Computed values

DFT (PBEsol) run on OH-terminated α-cristobalite SiO₂(101) with 4.9 single Si-OH groups per nm², band of the Hf-N stretch of N bonded to two C and Hf (mixed with the skeletal bend at N bonded to two C and Hf; the lower in wavenumber of 2 such; one mode per cell) at the reacting site before the step O-Hf(C5H5)(NMe2)2* → O-HfH(C5H5)(NMe2)* + MeN=CH2 (earlier: HfCp(NMe2)3 binds at O-H and loses NMe2 as HNMe2), slab model with a cell area of 1.6 nm² finished: mean length of the stretching bonds = 2.143 Å